DFT results

transition-state theory on rev-vdW-DF2//r2SCAN+rVV10 gives the reaction O-H* + Hf(OtBu)4 → O-Hf(OtBu)3* + tBuOH (Hf(OtBu)4 = tetrakis(tert-butoxo)hafnium) at a full inhibitor layer of (dimethylamino)trimethylsilane (bound by SiMe3(NMe2) + H* → SiC3H9* + C2H7N; 2.5 per nm²) on a-HfO2 (6.7 OH/nm²) (1.19 nm² cell, gas at 10 Pa) (remark: not checked against measurements; a surface atom is drawn up, over an unknown barrier; an unconfirmed saddle; one patch of a glass that a learned potential made; the top may be a constrained point on the way into the layer; with estimated vibrations) a base-10 logarithm of the reverse rate coefficient in s⁻¹ at 250 °C of 11.4 and a base-10 logarithm of the reactive sticking coefficient, 250 °C of -17.7.

transition-state theory on optB88-vdW//r2SCAN+rVV10 predicts that bis(acetylacetonato)dioxomolybdenum adsorbed on a full inhibitor layer of aniline (bound by aniline → C6H6N* + ½ H2; 4.5 per nm²) on bare TiN(100) surface (1.78 nm² cell, gas at 10 Pa) (remark: not checked against measurements; its electronic state is in doubt; with estimated vibrations) has a base-10 logarithm of the equilibrium fractional coverage of the intact adsorbate at 250 °C, without reactions of -7.3.